Computed values

With HSE06 ΔSCF on r2SCAN+rVV10 geometries, we obtain for a C atom (bonded to 2 H, N and C; one of 2 alike) of intact adsorbed SiH3(NEt2) on HfO₂ (amorphous, 6.7 surface OH per nm²) (coverage 0.84 per nm²) (remark: not checked against measurements; one small patch, and a learned potential made the glass) a core-level C 1s binding-energy shift (relative to C bonded to 2 H, N and C in gaseous SiH3(NEt2)) of -0.96 eV.
Calculations on a C atom (in a molecule with no bond to the surface; bonded to 3 C and Pt) of intact adsorbed Pt(MeCp)Me3 on amorphous Al2O3 with 7.2 OH per nm² (coverage 0.90 per nm²) with HSE06 ΔSCF on r2SCAN+rVV10 geometries (remark: not checked against measurements; one small patch, and a learned potential made the glass; the surface is metastable, as it has a lower form) yield a core-level C 1s binding-energy shift (relative to C bonded to 3 C and Pt in gaseous Pt(MeCp)Me3) of -0.75 eV.
With PBEsol ΔSCF on r2SCAN+rVV10 geometries, we obtain for a C atom (in C6H16HfN2O; bonded to 2 H, N and C; one of 2 alike) of the adsorbed product of the step O-Hf(NEtMe)3* + O → O-HfO(NEtMe)2* + NEtMe (earlier: Hf(NEtMe)4 binds at O-H and loses NEtMe as HNEtMe) on α-cristobalite SiO₂ (101) with silanol number α_OH = 4.9 nm⁻² (single silanols) (coverage 0.61 per nm²) (remark: not checked against measurements; the product may have lower forms) a C 1s core-level shift with respect to C bound to 2 H, N and C in gaseous TEMAH of 0.68 eV.
With HSE06 ΔSCF on r2SCAN+rVV10 geometries, we obtain for a C atom (in C4H12O4Ti; bonded to 3 H and O; C-O 1.42 Å) of reacted Ti(OMe)4 (turned into C4H13O5Ti (with OH from the slab, on Si)) on silicon (100) surface (2×1) whose dimers each carry one hydrogen atom and one OH group, with all the groups on the same side of the row (coverage 0.85 per nm²) (remark: not checked against measurements; the surface is metastable, as it has a lower form; other products may be lower) a core-level C 1s binding-energy shift (relative to C bonded to 3 H and O in gaseous Ti(OMe)4) of -1.32 eV.
Calculations on a C atom (in a molecule with no bond to the surface; bonded to 3 H and Si; one of 3 alike) of intact adsorbed SiMe3(NMe2) on a-Si₃N₄ surface at coverages of 4.3 nm⁻² for NH₂ and 4.3 nm⁻² for NH (coverage 0.86 per nm²) with r2SCAN ΔSCF on r2SCAN+rVV10 geometries (remark: not checked against measurements; one small patch, and a learned potential made the glass; the surface is metastable, as it has a lower form) yield a C 1s core-electron binding energy (CEBE) relative to that of C with 3 H and one Si as bonded neighbours in the free Me3SiNMe2 molecule of -0.76 eV, a ΔBE_initial(C 1s) vs. C bonded to 3 H and Si in SiMe3(NMe2)(g) of 0.17 eV and a relaxation contribution to the C 1s XPS chemical shift (referenced to C with 3 H and one Si as bonded neighbors in TMSDMA vapor) of -0.93 eV.
With r2SCAN ΔSCF on HSE06 geometries, we obtain for a C atom (bonded to 3 C at 1.55 to 1.57 Å; 0.5 Å from the defect's centre; 6.6 Å into the 4H-SiC from the interface at the C face (000-1) of 4H-SiC) at a Si vacancy (charge +1; spin moment 1 μB; 6.4 Å into the 4H-SiC from the interface at the C face (000-1) of 4H-SiC) in a stack of SiO₂/4H-SiC stack with (0001) and (000-1) interfaces (remark: atoms' shifts narrowly missed their lab check; one small model of the interface; the mean of any spin-split line; atoms move off their sites) a ΔE_B(C 1s) relative to the mean E_B inside the 4H-SiC without the defect of 2.56 eV.
With r2SCAN ΔSCF on r2SCAN+rVV10 geometries, we obtain for a C atom (in C5H5; bonded to H and 2 C, and to Rh of the surface; one of 5 alike) of reacted RuCp2 (split into C5H5Ru (on Rh) and C5H5 (on Rh)) on bare Rh(111) (coverage 1.01 per nm²) (remark: not checked against measurements; other products may be lower) a vacuum-referenced C 1s binding-energy shift (work function of the adsorbate-free surface added) vs. C bonded to H, 2 C and Ru in gas-phase bis(cyclopentadienyl)ruthenium of -0.77 eV, an initial-state part of the C 1s shift (relative to C bonded to H, 2 C and Ru in gaseous RuCp2, after adding the adsorbate-free surface's work function) of 1.71 eV and a final-state (screening) part of the C 1s shift (relative to C bonded to H, 2 C and Ru in gaseous RuCp2, after adding the adsorbate-free surface's work function) of -2.48 eV.
With r2SCAN ΔSCF on r2SCAN+rVV10 geometries, we obtain for a C atom (bonded to H, O and C, and to 2 W of the surface) of intact adsorbed benzaldehyde on bare W(110) surface (coverage 0.88 per nm²) (remark: not checked against measurements) a core-level C 1s binding-energy shift (relative to C bonded to H, O and C in gaseous benzaldehyde, after adding the adsorbate-free surface's work function) of -2.28 eV, an initial-state part of the C 1s shift (relative to C bonded to H, O and C in gaseous benzaldehyde, after adding the adsorbate-free surface's work function) of 1.11 eV and a final-state (screening) part of the C 1s shift (relative to C bonded to H, O and C in gaseous benzaldehyde, after adding the adsorbate-free surface's work function) of -3.39 eV.
Calculations on a C atom (in a molecule with no bond to the surface; bonded to 3 H and O) of intact adsorbed MeOH on (111) face of TiN with a full O adlayer, one-third H-capped, occupying the positions of the missing next N layer (coverage 1.08 per nm²) with r2SCAN ΔSCF on r2SCAN+rVV10 geometries (remark: not checked against measurements; an idealized termination; the hole is probably overscreened in this small cell; a charge-transfer final state, so the main line may lie higher) yield a core-level C 1s binding-energy shift (relative to C bonded to 3 H and O in gaseous MeOH, after adding the adsorbate-free surface's work function) of -1.52 eV and a final-state (screening) part of the C 1s shift (relative to C bonded to 3 H and O in gaseous MeOH, after adding the adsorbate-free surface's work function) of -1.46 eV.
Calculations on a C atom (bonded to 2 H, C and In) of intact adsorbed (3-dimethylaminopropyl)dimethylindium on InGaZnO₄ (amorphous, 6.9 surface OH per nm²) (coverage 0.86 per nm²) with HSE06 ΔSCF on r2SCAN+rVV10 geometries (remark: not checked against measurements; one small patch, and a learned potential made the glass; the surface is metastable, as it has a lower form; partly dissociated, with a bond stretched by over 18%; a bond of the surface opens) yield a core-level C 1s binding-energy shift (relative to C bonded to 2 H, C and In in gaseous InMe2(dmp)) of -0.49 eV.
Calculations on a C atom (in C5H7O2; bonded to O and 2 C; one of 2 alike) of reacted acetylacetone (enol) (split into C5H7O2 (on Zr) and H (on O)) on hydroxylated monoclinic ZrO2(001), with 7.5 bridging OH per nm² (coverage 0.93 per nm²) with PBEsol ΔSCF on r2SCAN+rVV10 geometries (remark: not checked against measurements; other products may be lower) yield a core-electron binding-energy shift of C 1s relative to C bonded to O and 2 C in Hacac vapour, C–O 1.25 Å, C–C 1.43 to 1.50 Å of -1.16 eV.
Calculations on a C atom (bonded to 3 H and C; one of 2 alike) of intact adsorbed acetylacetone (enol) on bare Al(111) surface (coverage 0.91 per nm²) with PBEsol ΔSCF on r2SCAN+rVV10 geometries (remark: not checked against measurements; the hole is probably overscreened in this small cell) yield a core-level C 1s binding-energy shift (relative to C bonded to 3 H and C in gaseous Hacac, a mean over 2 such atoms, after adding the adsorbate-free surface's work function) of -1.69 eV.